{"formula": "Fm-3m CaS(100) on F-43m BAs(110)", "xc": "r²SCAN+rVV10 with HSE06 band edges", "valence band offset of CaS with respect to BAs [eV]": -1.14, "conduction band offset of CaS with respect to BAs [eV]": 0.506}
{"formula": "P6222 NbGe2(0001) on P-3c1 Mg4Nb2O9(0001)", "xc": "r²SCAN+rVV10", "minimum distance across the interface d_min [Å]": 2.19, "dipole-induced potential shift at the interface [eV]": 1.91}
{"formula": "tetragonal CuGaSe2 (110) contacted by cubic Ir (110)", "xc": "r²SCAN+rVV10 with HSE06 band edges", "remark": "this method failed a lab check: a barrier's change between two metals on one substrate", "Schottky barrier Φn [eV]": 0.487, "Schottky barrier Φp [eV]": 0.876}
{"formula": "hexagonal Re (10-10)/orthorhombic PdSe2 (001)", "xc": "r²SCAN+rVV10", "remark": "this method failed a lab check: work of separation", "W_sep [J m⁻²]": 2.61}